According to rMS-RPBEl, TiRu2Al5 (P2/m) (lattice fixed to that of TiNi2Al5) has a mean density of states in a window of roughly ±0.2 eV centred on E_F of 0.690 states/eV per atom.